| Compound | Space group | System | Theory | Remark | Result |
|---|---|---|---|---|---|
| aqueous [Co(H2PO4)3(H2O)3]⁻ | - | octahedral, quartet, ligand bound by 3 phosphoryl O, protonated at phosphoryl O ×6; ligand, in any protonation state: phosphate | ωB97M-V/SMD//B3LYP-D4 with no outer waters | - | HOMO energy -9.936 eV; LUMO energy (may be a diffuse state) 0.620 eV; continuum solvation energy -390.5 kJ/mol; dipole moment (about the center of mass) 18.27 D |
| Rh interstitial in a-Ga$_{2}$O$_{3}$ | - | electron chemical potential at midgap | PBEsol on r²SCAN geometries | not checked against measurements; a learned potential made the glass | most stable charge state 2 e |
| amorphous oxide of In and Zn in the atomic ratio 5:1 | - | O atom (neighbours Zn at 1.88 Å (which has 4 O), In at 2.03 Å (5 O), In at 2.08 Å (5 O); 2.62 Å from the defect) at an O vacancy holding one H (charge +1; as H on metal; the missing O was bonded to 3 In; nearest metals In at 2.0 Å, In at 2.3 Å, In at 2.3 Å, Zn at 3.0 Å and In at 3.4 Å) | r²SCAN | such values missed their lab check; a learned potential made the glass | quadrupole coupling C_Q of ¹⁷O 4.16 MHz; field-gradient asymmetry η 0.54 |
| monoclinic ZrO2 | P21/c | C on O's site next to Sr on Zr's site, charge -1, spin 1/2, on the O site with 3 Zr at a mean 2.09 Å, about C1 symmetry, nucleus: O with 4 Zr at 2.13 to 2.27 Å, 2.71 Å from the atom with the most spin | DD-PBE0 on HSE06 geometries | - | isotropic ¹⁷O hyperfine coupling a -5.56 MHz; axial ¹⁷O hyperfine coupling b (A∥ = a + 2b) -1.87 MHz; quadrupole coupling eQVzz/h of ¹⁷O -0.86 MHz; net spin on the atom (in its Voronoi cell) 0.013 electrons |
| reaction Mo((CH3)3CN)2Cl2* → Mo((CH3)3CN)2Cl* + Cl* on Mo(110) precovered with 9.1 NH per nm² | - | surface cell area 1.75 nm² | RPBE//rev-vdW-DF2 | the layer rearranges into a higher form than its reference, and a lower one may exist; the layer has a lower arrangement that the search missed; the barrier may be far too high, as the path may not begin at the reactant's lowest pose; no saddle was found on the path; the reactant is unbound in this method, so this means little | energy of the proposed path's top above the adsorbed reactant 0.30 eV |
| ZrSi2 | Cmcm | cleavage on the (101) plane, C49 structure, axes c < a < b, a cut that shares one atomic plane's atoms between the two sides, with Si outermost on one side and Zr and Si on the other | r²SCAN+rVV10 on r²SCAN geometries | not checked against measurements; this cut was chosen for its relaxed work, and a flat one may break fewer bonds | rigid work of separation (both faces together, unrelaxed) 4.35 J/m²; peak traction (in rigid separation, estimated at r2SCAN's peak opening) 26.4 GPa |
| the gas-phase ligand exchange TaH3Cl2 + SiH4 → TaH4Cl + SiH3Cl | - | - | PBE0-D3(BJ)//ωB97X-D3(BJ) | not checked against measurements; the saddle lies below the separated products | activation enthalpy at 298 K (from separated reactants, singlet path) 65.2 kJ/mol |
| tantalum nitride (Ta$_{4}$N$_{5}$) | I4/m | substitutional ruthenium on the nitrogen site (Ru$_\text{N}$), lowest-energy inequivalent site | optB86b-vdW on r²SCAN geometries | not checked against measurements | solution energy (against bulk Ru and N2) 4.16 eV |
| β-Si$_{3}$N$_{4}$ | P6$_{3}$/m | defect pair of hydrogen in an interstitial position and substitutional oxygen on the nitrogen site (H$_\text{i}$–O$_\text{N}$), 3-fold Si-coordinated N site, mean distance 1.73 Å, total magnetic moment 0 μB for q = +2 and 1 μB for q = +1 | r²SCAN + one-dimensional multiphonon theory with HSE06 coupling | one charge is never the lowest (negative U); the pair isn't bound at some charges; the carrier changes its orbital on the way; such values missed their lab check badly, and real capture can be far faster | direct multiphonon capture cross-section at 300 K (hole capture at charge +1) 2e-24 cm² |
| Ir(111), with a quarter layer of O in fcc hollows (2×2) | - | Cl atom (in Cl3MoO; bonded to Mo, and to Ir of the surface) of reacted MoOCl4 (split into Cl3MoO (on Ir and O) and Cl (on Ir)), coverage 0.98 per nm² | r²SCAN on r²SCAN+rVV10 geometries | other products may be lower | Bader charge of Cl (ground state) -0.45 e; Bader charge of Cl (with the core hole, counting its charge) 0.03 e; adsorbate's gain of Bader electrons with the core hole (which overstates the charge transfer) 0.71 |
| added cobalt atom in densified amorphous SiO$_{2}$ | - | charge state 0, averaged over the lowest-energy site in each cell | r²SCAN+rVV10 on r²SCAN geometries | not checked against measurements; the glass is a bond-switching model | solution energy (against bulk Co) 3.03 eV; solution energy (against a free Co atom) -1.86 eV |
| amorphous oxide of In and Ga in the atomic ratio 2:1 | - | In atom (bonded to 6 O; 3.67 Å from the defect) (the lower in shift of 2 such) at an O vacancy (charge 0; the missing O was bonded to 2 In and 1 Ga; nearest metals In at 1.6 Å, Ga at 1.7 Å, In at 2.6 Å, In at 3.3 Å and In at 3.6 Å) | r²SCAN | not checked against measurements; a learned potential made the glass; with the core hole its sign may differ | initial-state In 1s binding-energy shift (relative to its element's mean in the defect-free film) -0.21 eV; initial-state In 1s binding-energy shift (relative to the same atom without the defect) 0.03 eV |
| alpha-Al2O3 | R-3c | interstitial Pt, charge +4, atom: Al with 6 O at 1.77 to 2.07 Å, 2.4 Å from the defect | HSE06 ΔSCF on r²SCAN geometries | such values missed their lab check, which had only other elements; metastable, as the same atoms form a lower defect | core-level Al 2p binding-energy shift (relative to the perfect crystal) 2.04 eV |
| amorphous phase of Ti$_{36}$Si$_{24}$O$_{40}$ | - | melt-and-quench method | r²SCAN on PBEsol geometries | its elements have begun to separate, so it may depend on the cell's size; a learned potential made the glass | density of states at the Fermi level 0.42 states/(eV atom) |
| amorphous In-Ga-Zn oxide (In:Ga:Zn = 1:4:1) | - | Ga atom (with a share of the trapped electrons; neighbours O at 1.93, 1.93 and 1.94 Å; nearest metal Zn at 2.47 Å; 1.46 Å from the defect) at an O vacancy (charge 0; the missing O was bonded to 2 Ga and 1 Zn; nearest metals Zn at 1.3 Å, Ga at 1.5 Å, Ga at 2.9 Å, Ga at 3.2 Å and Ga at 3.3 Å) | r²SCAN ΔSCF | not checked against measurements; a learned potential made the glass | core-level Ga 2p binding-energy shift (relative to its element's mean in the defect-free film) -0.14 eV |
| rearranged form of amorphous SiO2 with F | - | one impact of a neutral 35 eV Ar atom, incident along the normal, aimed at a point 0.1 Å from the highest atom, which is F, on a line that passes 0.10 Å from F 0.8 Å above the top and 1.02 Å from Si 0.4 Å below the top, slab at 0 K, depths below the host's highest atom, negative above it | r²SCAN molecular dynamics | the slab is thin for this impact; one trajectory, not a mean; a learned potential made the glass | depth of the projectile (at 1 fs) -4.06 Å; depth of the projectile (at 6 fs) -3.41 Å; depth of the projectile (at 11 fs) -2.77 Å; depth of the projectile (at 16.6 fs) -2.13 Å; depth of the projectile (at 18 fs) -2.01 Å; depth of the projectile (at 30.6 fs) -1.49 Å |